Calculated properties

We ran PBEsol on NaZn₂ (P6/mmm, hexagonal) (at 16 GPa) and found that its density of states within about 0.2 eV of the Fermi level is 0.250 states/eV per atom. When RuCo (P3m1, trigonal) (-1% biaxial strain in the (0001) plane) is calculated with PBEsol, the density of states within about 0.2 eV of the Fermi level is 1.084 states/eV per atom, the spin polarisation near the Fermi level is 0.22 %, the largest spin moment on one atom is 1.422 μB, the energy relative to the unstrained cell is 4.605 meV/atom and the mean in-plane stress, positive in tension is -6.293 GPa. When Ni₂Al₅ (R-3m, rhombohedral) (+1.6% biaxial strain in the (0001) plane) is calculated with LDA, the density of states within about 0.2 eV of the Fermi level is 0.399 states/eV per atom, the energy relative to the unstrained cell is 4.721 meV/atom and the mean in-plane stress, positive in tension is 3.390 GPa. When Cd2SeTe (R-3m) (+2.4% biaxial strain in the (0001) plane) is calculated with LDA, the density of states within about 0.2 eV of the Fermi level is 0.397 states/eV per atom and the mean Fermi velocity is 4.276 10⁵ m/s. When La₂BiAlO₆ (P4/mmm, tetragonal) is calculated with r²SCAN (remark: doubtful), the density of states within about 0.2 eV of the Fermi level is 0.278 states/eV per atom. We ran LDA on Heusler LiAg₂In (Fm-3m, cubic) and found that its density of states within about 0.2 eV of the Fermi level is 0.261 states/eV per atom and its mean Fermi velocity is 12.98 10⁵ m/s. We ran r²SCAN+SOC on Li₂AuIn (F-43m, cubic) (at 5 GPa) and found that its density of states within about 0.2 eV of the Fermi level is 0.276 states/eV per atom and its mean Fermi velocity is 11.10 10⁵ m/s. When Ni₂AgSn (Fm-3m, cubic) (+3.6% biaxial strain in the (110) plane, other dimensions held) is calculated with PBEsol, the density of states within about 0.2 eV of the Fermi level is 0.609 states/eV per atom, the mean Fermi velocity is 5.788 10⁵ m/s, the energy relative to the unstrained cell is 35.37 meV/atom and the mean in-plane stress, positive in tension is 10.19 GPa.